formula & space group & system & method & remark & result \\
\hline
rearranged form of amorphous SiO2 with F & - & one impact of a neutral 15 eV Ar atom, incident along the normal, aimed at a point 0.1 Å from the middle of the widest gap between the top atoms, on a line that passes 1.84 Å from F 0.5 Å below the top and 1.56 Å from O 1.2 Å below the top, slab at 0 K, depths below the host's highest atom, negative above it & r2SCAN molecular dynamics & the total energy wasn't well conserved; one trajectory, not a mean; a learned potential made the glass & kinetic energy of the slab (at 53 fs) 1.83 eV; kinetic energy of the slab (at 63 fs) 2.05 eV; kinetic energy of the slab (at 72.7 fs) 4.01 eV; kinetic energy of the slab (at 133.5 fs) 4.64 eV; kinetic energy of the slab (at 234.5 fs) 5.58 eV; kinetic energy of the slab (at 354.5 fs) 5.48 eV \\
H/Si(111) (initially one H atop each surface Si) with 5.2 × 10¹⁴ cm⁻² of the H replaced by Cl & - & recoil ejection of SiCl from the surface, recoil group: whole SiCl, direction: outward normal, Si-Si bonds to surface: 3, depth of group's Si below highest atom: 2.07 Å, cell: 1.15 nm², temperature: 0 K & r2SCAN molecular dynamics & not checked against measurements & outward kinetic energy left to the SiCl once it has escaped (estimated after a recoil of 8.998 eV) 0.43 eV \\
amorphous InGaZnO4 quenched at 3 K/ps & - & O atom (bonded to 1 In, 1 Ga and 1 Zn; 3.66 Å from the defect) at an O vacancy (charge 0; the missing O was bonded to 2 In, 1 Ga and 1 Zn; nearest metals Ga at 1.5 Å, Zn at 1.8 Å, In at 2.0 Å, In at 2.5 Å and Zn at 3.3 Å) & r2SCAN & not checked against measurements; a learned potential made the glass; with the core hole its sign may differ & initial-state O 1s binding-energy shift (relative to its element's mean in the defect-free film) 0.06 eV; initial-state O 1s binding-energy shift (relative to the same atom without the defect) -0.05 eV \\
Mn substitution for Si at the (011) TB of C54 TiSi2 & - & substituted atom: Si, distance to boundary plane: 2.0 Å, area per solute: 1.13 nm², axis convention: a < b < c & r2SCAN & not checked against measurements & segregation energy from a substitutional site in bulk TiSi2 (negative if bound) -0.17 eV \\
zinc-blende CoN & - & - & RPBE//rev-vdW-DF2 & not checked against measurements; has imaginary modes & harmonic enthalpy of formation at 298 K (from solid Co and N2 gas at 1 bar) 0.273 eV/atom \\
solution-phase equilibrium [Zn(C3H3O4)(H2O)5]⁺ ⇄ [Zn(C3H2O4)(H2O)4] + H⁺ + H2O (solvent: water) & - & ligand, in any protonation state: malonate & LC-ωPBE-D3(BJ)/SMD//B3LYP-D4 with no outer waters and a literature proton hydration energy & the same calculation in ωB97M-V/SMD missed its lab check; the method's mean absolute error on like measurements is 4.1 log units & pKa at 25 °C 1.1 \\
ZrHg3 & Pm-3m & r2SCAN structure & r2SCAN + SOC + Boltzmann transport with a constant relaxation time & the same calculation in r2SCAN missed its lab check on Hall coefficients for a constant mean free path; the lattice has imaginary phonons at 295 K in one or more functionals; the mean Hall coefficient's sign depends on the scattering that is assumed & ordinary weak-field Hall coefficient at 295 K (negative if electron-like) -5.69 ×10⁻¹⁰ m³/C \\
reaction MoO2Cl2* + Si* → MoO2Cl* + SiCl* on Si-terminated tetragonal MoSi2(112) precovered with 16.9 Si per nm² & - & cell cross-section 1.24 nm^2 & harmonic transition-state theory on RPBE//rev-vdW-DF2 & the surface itself rearranges; the layer rearranges into a lower form than its reference; the layer has a lower arrangement that the search missed; the barrier may be too low, as DFT didn't follow the whole path; DFT didn't follow the whole path; may be too fast, as any rise to the separated fragments isn't counted & log10 of the forward rate constant in s⁻¹ (200 °C, per site at unit coverages) 3.7; log10 of the forward rate constant in s⁻¹ (300 °C, per site at unit coverages) 5.1; log10 of the forward rate constant in s⁻¹ (400 °C, per site at unit coverages) 6.1 \\
monoclinic (P21/c) HfO2 with Y on 12.5% of the cation sites and compensating vacancies on 3.12% of the O sites, with the dopants filling adjacent cation planes in turn, normal to the polar phase's a axis & - & fully relaxed Hf28Y4O62 supercell & LDA & - & shortest edge of the pseudocubic cell 5.100 Å; middle edge of the pseudocubic cell 5.149 Å; longest edge of the pseudocubic cell 5.255 Å \\
monoclinic HfO2 & - & N interstitial (N_i), spin state with total moment 0 μB for defect charge -1 and 1 μB for defect charge -2 & DD-r2SCAN & a lower electronic state was found; one charge is never the lowest (negative U); from an extrapolated curve; such values missed their lab check & relaxation energy (charge -2, from the geometry of charge -1) 3.43 eV \\
Si vacancy near the interface of HfO2/SiO2 on Si0.75Ge0.25(001) strained to Si & - & 7.3 Å into the Si0.75Ge0.25 from interface 1, the upper (001) face of Si0.75Ge0.25 against SiO2, at a site bonded to 2 Ge + 2 Si & TASK & one site in one model; shallow levels aren't counted; a charge may be bound only by the small cell & stable charge across the gap of Si0.75Ge0.25 -4 e \\
free-standing (110) film of 16 cation layers cut from zinc blende (F-43m) AlN & - & bare slab, Miller indices for a 4.4 × 4.4 × 4.4 Å cell & r2SCAN+rVV10 & not checked against measurements & effective coordination number in cation layer 7 (counted from the surface, mean of both faces) 4.0; effective coordination number in cation layer 8 (counted from the surface, mean of both faces) 4.0 \\
single Mo adatom on 1 ML pseudomorphic Cu/Ru(0001) & - & - & RPBE & the same calculation in r2SCAN+rVV10 missed its lab check on metal adatoms; the adatom is metastable, as it's lower once it enters or rearranges the surface; it's partly embedded in the top layer; the added element's arrangement is assumed & adsorption energy from the free atom (negative if bound) -2.572 eV \\
Re at the Mo(110)/Si-terminated 3C-SiC(111) coincidence interface & - & area per solute 0.84 nm², supercell with 6:5 surface cells, rotation angle 19.5°, in-plane strains in SiC of 2.3% and 0.2% & PBEsol & not checked against measurements; an idealized interface, with no sites tried inside the SiC & segregation energy from a substitutional site in bulk Mo (negative if bound) (most stable site) -0.21 eV \\
F loss from Ta(NH3)F3* to give Ta(NH3)F2* and F* on the N-terminated (10-11) facet of epsilon-TaN & - & - & optB88-vdW//rev-vdW-DF2 & the same calculation in rev-vdW-DF2 missed its lab check; the barrier may be too low, as DFT didn't follow the whole path & activation barrier from the adsorbed reactant 0.18 eV \\
amorphous In-Ga-Zn oxide (In:Ga:Zn = 1:1:2) & - & O atom (bonded to 1 In, 1 Ga and 1 Zn at 1.85 to 2.15 Å), defect-free, quenched sample 6 & r2SCAN & such values missed their lab check; a learned potential made the glass & quadrupole coupling C_Q of ¹⁷O 6.71 MHz; field-gradient asymmetry η 0.16 \\
single manganese atom on the (110) face of molybdenum & - & - & transition-state theory on PBEsol with r2SCAN+rVV10's prefactor & the same calculation in r2SCAN+rVV10 missed its lab check on barriers & rate per path of hopping in the easiest direction (25 °C) 1.2e+07 s⁻¹; rate per path of hopping in the easiest direction (100 °C) 1.4e+08 s⁻¹; rate per path of hopping in the easiest direction (250 °C) 2.2e+09 s⁻¹; rate per path of hopping in the easiest direction (400 °C) 1e+10 s⁻¹ \\
interstitial H in amorphous Ga-Zn-O with an Ga/Zn atomic ratio of 2/1 & - & number of atoms: 168, sample index: 6 & HISS + transition-state theory with r2SCAN prefactors & a learned potential made the glass; the activation energy is too high, to judge by measurements & log10 of the defect's diffusivity in cm²/s (charge +1, at 100 °C) -18.9; log10 of the defect's diffusivity in cm²/s (charge +1, at 200 °C) -15.2; log10 of the defect's diffusivity in cm²/s (charge +1, at 300 °C) -12.8; log10 of the defect's diffusivity in cm²/s (charge +1, at 400 °C) -11.1 \\
fluorinated monoclinic ZrO2(-111), with 18.0 F per nm² & - & surface Zr atom (bonded to 3 F and 4 O; 2.7 Å below the surface's top heavy atom; one of 3 alike) & r2SCAN ΔSCF on r2SCAN+rVV10 geometries & its lab check passed, but had no case like this; the surface is metastable, as it has a lower form; its calibration, in a metal, may not carry over; less sure for a transition metal in a compound & core-level Zr 3d5/2 binding energy (from the vacuum level, calibrated to one measured line) 189.72 eV \\
HfN & Fm-3m & glide on (110) with slip vector 1/2[1-10], 2% in-plane biaxial tension (strain) & r2SCAN & not checked against measurements & unstable stacking fault energy (relaxed only along the normal) 1310 mJ/m²; fraction of the slip at the energy's maximum (relaxed only along the normal) 0.3; greatest restoring stress (relaxed only along the normal) 23.20 GPa \\
interfacial S in the Mo(110)/Si3N4(0001) coincidence interface (beta polymorph of Si3N4) & - & area per solute 1.05 nm², supercell with 15:2 surface cells, rotation angle 19.5°, in-plane strains in Si3N4 of 3.6% and 1.5% & r2SCAN & this method missed its lab check; an idealized interface, with no sites tried inside the Si3N4; the fracture surfaces are metastable & Rice-Wang change in the work of separation per solute atom (negative if embrittling) (solute on the Mo fracture surface) -2.10 eV; change in the work of separation per area (solute on the Mo fracture surface) -0.32 J/m² \\
single Sb atom on freestanding InSe monolayer with one Se vacancy in the top Se layer & - & adatom arriving from the upper side, at its relaxed position & r2SCAN+rVV10 & - & Bader charge of Sb -0.33 e; Hirshfeld moment of Sb 0.50 μB; net spin moment 1 μB; shortest Sb-In distance 2.75 Å \\
bare W(100) & - & one impact of a neutral 15 eV He atom, incident along the normal, on a line that passes 0.53 Å from W at the top and 1.73 Å from W 1.5 Å below the top, slab at 0 K, depths below the host's highest atom, negative above it & r2SCAN molecular dynamics & one trajectory, not a mean & distance from the projectile to its nearest atom (at 0.5 fs) 3.51 Å; distance from the projectile to its nearest atom (at 2.9 fs) 2.87 Å; distance from the projectile to its nearest atom (at 5.3 fs) 2.24 Å; distance from the projectile to its nearest atom (at 7.8 fs) 1.61 Å; distance from the projectile to its nearest atom (at 10.5 fs) 1.14 Å; distance from the projectile to its nearest atom (at 11.5 fs) 1.17 Å \\
4H-SiC & - & Cu atom occupying a Si lattice site (Cu_Si), at a hexagonal (h) Si lattice site, total spin moment 1 μB in the -2 charge state and 0 μB in the -3 charge state & r2SCAN & such barriers missed their lab check, and real ones can be far lower & classical capture barrier from the configuration-coordinate curves (electron capture at charge -2) 0.00 eV; Marcus capture barrier (electron capture at charge -2) 0.00 eV \\
amorphous Al2O3 with 7.2 OH per nm² & - & reaction [C4H10O3Si]H* + MoO2Cl2 → [C4H10O3Si]MoO2Cl* + HCl at a full inhibitor layer of butyltrihydroxysilane (bound by Si(nBu)(OH)3 + OH* → SiC4H11O3* + H2O; 3.6 per nm²), less one molecule per cell,, 1.11 nm² cell & r2SCAN+rVV10 & not checked against measurements; one patch of a glass that a learned potential made; the reference layer relaxed to a lower form; the slab has a lower form & reaction energy (from the separated reactants to the adsorbed products) -0.39 eV \\
amorphous SiO2 with one OH group to six Si (modelled as Si36O75H6) & - & one triplet O2 molecule, at one cell's bottleneck, centred 0.63 Å from the nearest atom of the undisturbed glass, closest contact O to H 1.97 Å & r2SCAN+rVV10 & the glass is a bond-switching model; the search can miss sites where the gas takes an electron or reacts & length of the hop over the barrier 6.0 Å; largest net move of an atom of the glass in the hop over the barrier 1.7 Å; barrier of that single hop from its shallower side (at coarser settings) 0.74 eV; barrier of that single hop from its deeper side (at coarser settings) 0.96 eV \\
tetragonal P42/nmc Hf0.25Zr0.75O2 with Ge substituting 3.12% of the cations & - & no applied stress, one SQS realization with cell contents Zr24Hf7GeO64 & LDA & the same calculation in r2SCAN+rVV10 missed its lab check & mean static permittivity (at fixed strain) 36.5; lowest principal static permittivity (at fixed strain) 21.5; middle principal static permittivity (at fixed strain) 43.7; highest principal static permittivity (at fixed strain) 44.4 \\
vacuum-separated Hf0.5Zr0.5O2 (110) slab containing 5 cation layers and constructed from the monoclinic structure (space group P21/c) & - & layered order with Hf and Zr each on every other plane, no surface passivation & PBEsol on r2SCAN+rVV10 geometries & not checked against measurements & surface energy (mean of both faces) 1.67 J/m²; energy relative to the bulk monoclinic (P21/c) phase 794.1 meV per cation; energy of the crystal that it was cut from relative to the bulk monoclinic (P21/c) phase 0.1 meV per cation; magnitude of the difference between its faces' vacuum levels 0.10 eV \\
clean Cu(111) surface & - & reaction [C2F3O2]* + Hf(NMe2)4 → NMe2* + [C2F3O2]Hf(NMe2)3* (Hf(NMe2)4 = tetrakis(dimethylamido)hafnium) at a full inhibitor layer of CF3COOH (bound by CF3COOH → C2O2F3* + ½ H2; 6.1 per nm²), cell footprint 1.48 nm², gas pressure set to 10 Pa & transition-state theory on rev-vdW-DF2//r2SCAN+rVV10 & not checked against measurements; a lower path may exist; from a constrained structure, not a true saddle; the adsorbed precursor is ionized, so this holds only at about one per cell; with estimated vibrations & log10 of the rate constant of the reaction from the adsorbed state in s⁻¹ (250 °C) -42.6 \\